Simulation summary

Crystal & System & Theory & Remark & Result \\
\hline
an adlayer of iPr-amd on Al-terminated NiAl(100) & 1.49 nm² cell, iPr-amd: N,N'-diisopropylacetamidinate & RPBE//rev-vdW-DF2 & not checked against measurements; a forced packing, past saturation & integral formation energy per adsorbate at 2.7 nm⁻² coverage, vs. CH$_4$(g), NH$_3$(g) and H$_2$(g) 10.43 eV \\
H_i in a-In-Ti-O (In:Ti = 5:1) & 155-atom sample no. 1 & HSE06 (relaxed in HSE06) & a learned potential made the glass; not checked against measurements; the RPA puts such levels lower in energy & level depth E$_C$ − ε(+1/-1) with each charge at its own most stable site (charge -1 limited to the hydride form) -0.83 eV; E$_C$ − ε(+1/-1) with each charge state at its lowest-energy site -0.40 eV \\
BAs:Ge (F-43m, [Ge] = 1.1×10²¹ cm⁻³, 3.12% of the As sublattice) & periodic array of neutral dopants, at the undoped r2SCAN lattice, no spin-orbit coupling & LAK on r²SCAN geometries & not checked against measurements & folding-corrected band slope dE/dk at the Fermi surface relative to the undoped band's 0.98; retained spectral weight (unfolded band, Fermi surface) 93 %; Ge contribution to the band at the Fermi level 5.3 %; band weight on replaced host atom (undoped, at FS) 1.7 % \\
a 3-atom Rh cluster on Al(111) & lowest form found, including any reaction with the surface & r²SCAN+rVV10 & this method missed its lab check; it reacts with the surface, and a lower structure may well be missing & cluster binding energy per atom vs. separated adatoms on the surface (positive = bound) 0.63 eV \\